formula & case & theory & remark & result \\
\hline
a-HfO2-coated a-InGaZnO4 & Hf atom (bonded to 6 O at 2.01 to 2.23 Å; 2.3 Å from the defect's centre; 0.4 Å into the amorphous HfO2 from the interface) at an O vacancy (charge 0; 0.9 Å into the amorphous InGaZnO4 from the interface) in a stack & PBEsol ΔSCF on HSE06 geometries & atoms' shifts narrowly missed their lab check; one small model of the interface; the frozen core made Hf's shifts 21% too large in test molecules & ΔE_B(Hf 4f) referenced to the average line position inside the a-HfO2 layer without the defect -0.17 eV; initial-state term of the Hf 4f XPS chemical shift, measured from the mean peak position within the amorphous HfO2 layer of the model without the defect -0.06 eV; screening contribution to the Hf 4f binding-energy shift with respect to the average inside the a-HfO2 without the defect -0.11 eV \\
a single Bi adatom at a close-packed step of Rh(100) & - & transition-state theory on RPBE with PBEsol's prefactor & the same calculation in r2SCAN+rVV10 missed its lab check on barriers & hopping rate per path along the step edge, at its foot, at 25 °C 58000 s⁻¹; hopping rate per path along the step edge, at its foot, at 100 °C 1.9e+06 s⁻¹; hopping rate per path along the step edge, at its foot, at 250 °C 1.1e+08 s⁻¹; hopping rate per path along the step edge, at its foot, at 400 °C 9.6e+08 s⁻¹ \\
clean GaAs(110) & reaction PH2C(CH3)3(g) → PHC(CH3)3* + H* (dissociative adsorption; PHC(CH3)3 goes to the As atom and H to the Ga atom) at two top atoms that face each other across a trough (bare Ga and bare As), 1.35 nm² cell & RPBE//r2SCAN+rVV10 & not checked against measurements & adsorption energy before reaction (negative if bound) -0.23 eV; overall reaction energy, from the separated reactants to the product 0.71 eV \\
one Br atom on free-standing graphene with a four-atom hole (one C and its three neighbours) & - & HSE06-D3(BJ) on r2SCAN+rVV10 geometries & barely checked against measurements & BE at the most stable site (vs. gas-phase atom, positive if bound) 1.32 eV; ΔE relative to ½ Br2, deepest site -0.17 eV; ΔE vs a pristine-sheet adatom (deepest site) -0.74 eV \\